DFT results

* PbSi4Ge5 [#160]: LAK theoretical energy band gap 0.00 eV
* Li4H4SeSO10 [#1], -0.5% [100] uniaxial strain: DFT-PBEsol strain energy E_s 0.109 meV/atom, tension-positive uniaxial stress -0.213 GPa
* Ti2CO2 [#119], +3% [100] uniaxial strain: DFT-r2SCAN strain energy E_s 6.393 meV/atom, tension-positive uniaxial stress 5.173 GPa
* Cr2NbMoN4 [P3m1], +0.5% biaxial strain in the (0001) plane: DFT-PBEsol mean atomic volume 9.1 Å3/atom
* La2FeAlO6 [#123], under 4.5 GPa: DFT-PBE (remark: doubtful) maximum atom-resolved spin moment 2.233 μ_B
* Si5GeP8 [#6]: DFT-PBEsol (remark: doubtful: it includes the strain energy of another functional's geometry) enthalpy of formation 0.03 eV/atom
* ZrTiN2 [P4/mmm]: rSCAN (remark: doubtful: it includes the strain energy of another functional's geometry) total energy with respect to the P2/m structure 22.37 meV/atom
* ScAlO3 [I4/mcm]: revPBE theoretical energy band gap 2.79 eV
* Nb3MoO8 [#65]: DFT-r2SCAN mean atomic volume 11.8 Å3/atom
* CdHgS2 [#160], (0001)-plane biaxial strain: -1.2%: DFT-PBE strain energy E_s 2.399 meV/atom, mean in-plane normal stress in the tension-positive convention -1.116 GPa
* ZrMo2O8, sheet: HSE06@PBE electron affinity χ 4.89 eV
* L12 ScGa3 [#221]: DFT-PBEsol softest optical mode frequency at q = 0 (negative if unstable) 134.5 cm⁻¹
* KNaGeF6 [#216], -1.5% equibiaxial strain in (001), other strain components zero: DFT-PBE strain energy E_s 2.412 meV/atom, mean in-plane normal stress in the tension-positive convention -1.389 GPa
* SrIn2S4 [#66], shear strain of +3% between the [010] and [100] directions: DFT-PBE effective mass of electrons 0.27 m_e
* GaAsP2Se6 [#146]: vdW-DF-cx effective mass of electrons 0.25 m_e
* AlSe [#12]: PET-MAD-S 1.6+D3(BJ) (machine-learned potential) (remark: without LO-TO splitting) highest Γ-point phonon frequency 452 cm⁻¹